{"formula": "L12 Co₃Ta", "case": "niobium-for-tantalum substitution (NbTa), site fraction 1/8", "xc": "DFT-PBEsol", "substitution energy [eV]": 0.28}